DFT results

We ran PET-OMat-S (machine-learned potential) on W6AgSe8 [R-3, #148] and found that its formation energy per atom is -0.3 eV per atom.
When RhPt5Ni4 [P4/mmm] is calculated with r2SCAN meta-GGA, the formation energy per atom is -0.1 eV per atom.
When MgNi2Ga [P4_2/mmc, #131] is calculated with DFT (PBEsol), the formation energy per atom is -0.3 eV per atom.
We ran MACE-MPA-0 (machine-learned potential) on In4Al2N5As [P3m1, #156] (remark: doubtful: it includes the strain energy of another functional's geometry) and found that its formation energy per atom is -0.3 eV per atom.
We ran BEEF-vdW on CaPbMo2O8 [I-4, #82] and found that its formation energy per atom is -2.3 eV per atom.
We ran DFT (PBEsol) on Nb3InO9 [P6mm] and found that its formation energy per atom is -2.2 eV per atom.
When TaNiGa2 [P4/mmm, #123] is calculated with TM, the formation energy per atom is -0.3 eV per atom.
When SrCoAl2 [Cmcm, #63] is calculated with MACE-MPA-0 (machine-learned potential), the formation energy per atom is -0.3 eV per atom.
When VAg2 [Immm, #71] is calculated with r2SCAN meta-GGA (remark: not the ground state; doubtful), the formation energy per atom is 0.5 eV per atom.
When Mn2Ir3Zn [P4/mmm] is calculated with DFT (PBEsol) (remark: not the ground state), the formation energy per atom is -0.2 eV per atom.
When Ta2Mo5 [C2/m, #12] is calculated with OFR2, the formation energy per atom is -0.1 eV per atom.
We ran r2SCAN meta-GGA on Co3PtNi4 [Cm, #8] (remark: doubtful: it includes the strain energy of another functional's geometry) and found that its formation energy per atom is 0.0 eV per atom.
When RuBi2AlO6 [R-3, #148] is calculated with rev-vdW-DF2 (remark: doubtful: it includes the strain energy of another functional's geometry), the formation energy per atom is -1.7 eV per atom.
We ran DFT-LDA on IrCoZnGa [F-43m, #216] and found that its formation energy per atom is -0.3 eV per atom.
When Ag5Tl3 [C2/m] is calculated with r2SCAN meta-GGA (remark: doubtful: the cells may differ in a second way, such as a distortion that only some of them made, so their differences needn't come from the stated change), the formation energy per atom is 0.1 eV per atom.
When LaRu2AsP [I4mm] is calculated with WC (remark: doubtful: it includes the strain energy of another functional's geometry), the formation energy per atom is -0.9 eV per atom.